{"formula": "OH-terminated α-quartz SiO₂(0001) (geminal silanols, 9.7 OH/nm²)", "case": "etch step (*O)2SiF2 + ClF3(g) → (*O)SiF3 + *OClF2 (ClF3 breaking the Si-O back bond), computational cell spanning 1.44 nm² in the surface plane", "xc": "r²SCAN+rVV10", "length of the newly formed Si–F bond in the product [angstrom]": 1.58, "length of the newly formed O–Cl bond in the product [angstrom]": 1.74}